Calculated properties

Within optB88-vdW//rev-vdW-DF2, Si2H6 adsorbate on PtSi(011) with Si termination, indexed with axes b < a < c (remark: the same calculation in rev-vdW-DF2 missed its lab check) is found to have an adsorption energy (negative if bound) of -0.44 eV and a formation energy (against SiH4(g) and H2(g)) of -0.31 eV. Within ωB97M-V//ωB97X-D3(BJ), gaseous Cu(NH2)(acac)⁺ (singlet, cation of: (acetylacetonato)(amido)copper) (remark: a ground state's spin is unsure; spin-contaminated) is found to have an electronic energy of the triplet relative to the singlet of 0.09 eV. The reaction CF3C2H4SH → C3H4F3S* + H* (by S-H scission, opening one of the surface's Si-O bonds) on amorphous SiO2 with 4.1 OH per nm² (1.45 nm² cell) was studied in rev-vdW-DF2//r2SCAN+rVV10 (remark: r2SCAN+rVV10 missed its lab check on barriers; a lower path may exist; one patch of a glass that a learned potential made; the slab has a lower form), where its activation barrier (from the adsorbed state) equals 1.50 eV and its transition-state energy (relative to the separated reactants) equals 0.81 eV. Within HSE06-D3(BJ)//r2SCAN+rVV10, the ligand transfer O* + SO2Cl2 → O-SO2Cl* + Cl*, which hands Cl to a top Hf atom (originally bonded to 5 O) on clean a-HfO2 (A = 1.19 nm² per surface cell) (remark: not checked against measurements; one patch of a glass that a learned potential made) is found to have an activation barrier (from the adsorbed state) of 0.47 eV, a transition-state energy (relative to the separated reactants) of -0.65 eV, a reverse barrier of 2.66 eV and an overall barrier (largest rise from any state to a later one) of 0.52 eV. F_O in amorphous In-Ga-Zn-O (In:Ga:Zn = 1:3:2) (fourfold oxygen site, bonds before substitution 1.86, 1.87 and 2.19 Å to Ga and 2.30 Å to In, ε_F at the CBM, ½F2 and ½O2 as references) was studied in DD-PBE0 (remark: a learned potential made the glass; not checked against measurements; one site in one model; the ion has left its site, so it's more like an interstitial near a neutral vacancy), where its formation energy (charge -1) equals -0.35 eV. Within PBEsol + Boltzmann transport with a constant mean free path, Ta2Te3 (space group C2/m) (r2SCAN-relaxed structure, b < c < a) (remark: the same calculation in r2SCAN missed its lab check; without dispersion, so weakly bound layers or chains may lie too far apart; so anisotropic that a polycrystal's value can lie far from the mean) is found to have an ordinary weak-field Hall coefficient at 295 K (negative if electron-like) (averaged over directions) of -11.7 ×10⁻¹⁰ m³/C. gaseous SiMe2(OSiMe3) (name: dimethyl(trimethylsiloxo)silicon) was studied in ωB97M-V without VV10//ωB97X-D3(BJ) (remark: not checked against measurements), where its mean static electronic polarizability equals 18.1 Å³. Within ωB97M-V/C-PCM//B3LYP-D4, the silicon nitride wet-etch step in which H2O cleaves the Si-N bond of the model cluster Si(NH2)2F-NHSiH3 in aqueous solution (model with 3 extra explicit waters, reacting associatively in pure water) (remark: this method missed its lab check) is found to have a Gibbs energy of the third intermediate relative to the separated reactants (adduct, 25 °C) of 33.1 kJ/mol, a Gibbs energy of the fourth intermediate relative to the separated reactants (adduct, 25 °C) of 14.6 kJ/mol and a Gibbs energy of the product complex relative to the separated reactants (25 °C) of -49.4 kJ/mol.